DFT results

| Formula | Theory | Ir-Cl distance (reacting bond in the first reactant) [Å] | Ir-Cl Mayer bond order (reacting bond in the first reactant) | Hirshfeld charge on the Ir in the first reactant [e] | H-Si distance (reacting bond in the second reactant) [Å] | H-Si Mayer bond order (reacting bond in the second reactant) |
|---|---|---|---|---|---|---|
| silylation channel of the gas-phase IrCl(CO)₃ + SiH₂Cl₂ reaction leading to Ir(SiHCl₂)(CO)₃ + HCl | ωB97X-D3(BJ) | 2.33 | 0.75 | 0.00 | 1.47 | 0.94 |